[RPBE//rev-vdW-DF2] Mo5Si3 (I4/mcm), (101) surface, outer planes as cut: Mo/Mo/Si/Mo at depths of 0.0/0.7/1.1/1.3 Å, axes: 9.7 × 9.7 × 4.9 Å (remark: not checked against measurements): work function = 4.0 eV
[RPBE on rescaled PBEsol geometries] cubic Rh (Fm-3m, no. 225), (1 3 2) surface, vicinal to (111), no surface reconstruction (remark: not checked against measurements): work function = 4.5 eV; vs experiment: Rh (fcc, Fm-3m): work function 4.98 eV (298 K)